Task: estimate the rSCAN result for Mg4PbP2As2 (P4/mmm) (remark: doubtful: the average over energy may be far from the value at the Fermi level itself, and can even change the other way).
Answer: DOS near EF (about ±0.2 eV) 0.603 states/eV per atom

Q: What does DFT-r2SCAN give for ZrRuFeSn (P42/mmc)?
A: The V/N is 15.9 Å³ per atom.

Task: estimate the DFT-r2SCAN result for Ba2SiGeTe6 (P-1) (ordering with P-1 symmetry, 0% of pairs unlike).
Answer: ΔE relative to the P1 configuration -0.666 meV/atom

Q: What does r2SCAN-L give for KTlZn2P2 (P-3m1)?
A: The E_f is -0.36 eV per atom.

Q: What does DFT-r2SCAN give for CrHgTe4 (P2/m)?
A: The net spin moment is 0.00 μ_B/atom.

Q: What does DFT-PBEsol give for Pb6Se5 (C2/m)?
A: The DOS near EF (about ±0.4 eV) is 0.236 states/eV per atom.

Q: What does HSE06+D3(BJ) give for Nb2Hf2S7Te (Pm)?
A: The V/N is 20.5 Å³ per atom.

Task: estimate the mBJ result for B6As5Sb (Pm).
Answer: strong optical absorption onset E_onset at 10 μm⁻¹ 3.618 eV, optical reflectivity at a wavelength of 589 nm 27.43 %, refractive index at a wavelength of 589 nm 3.199, absorption index k at 589 nm 0.003, refractive index at a wavelength of 193 nm 2.486 and absorption index k at 193 nm 3.555